DFT results

We ran RPBE on an ordered substitutional alloy with Sc occupying 1/6 of the Al sites in aluminum nitride (AlN) in P6_3mc (wurtzite structure, neutral Al5ScN6 cell of symmetry P31m, in shear on (10-10) along [-12-10], other stresses relaxed) and found that its Cauchy shear stress at 21% shear strain is 13.6 GPa, its Cauchy shear stress at 22.8% shear strain is 13.6 GPa, its Cauchy shear stress at 24.5% shear strain is 13.6 GPa, its Cauchy shear stress at 26.2% shear strain is 13.2 GPa and its Cauchy shear stress at 28% shear strain is 12.5 GPa. When Si in Fd-3m (under a constant hydrostatic pressure of 4 GPa, in shear on (111) along [11-2], other stresses relaxed, stress and strain counted from the hydrostatic state) is calculated with DFT (r2SCAN), the Cauchy shear stress at 1.4% shear strain is 0.84 GPa, the Cauchy shear stress at 3.5% shear strain is 2.05 GPa, the Cauchy shear stress at 7% shear strain is 3.87 GPa, the Cauchy shear stress at 10.5% shear strain is 5.36 GPa, the Cauchy shear stress at 14% shear strain is 6.46 GPa and the Cauchy shear stress at 17.5% shear strain is 7.26 GPa.